We ran r2SCAN+rVV10 on a single Mn adatom on a MoS$_{2}$ monolayer (remark: functionals disagree on its spin) and found that its shortest distance to an S atom at the transition state of the lowest-barrier hop is 2.50 Å, its transition-state height above the clean surface's topmost atom, for the lowest-barrier hop is 1.97 Å, its Bader charge at the saddle point of the lowest-barrier hop is 0.69 e and its size of the adatom's Hirshfeld spin moment at the activated state of the easiest hop is 5.33 Bohr magnetons.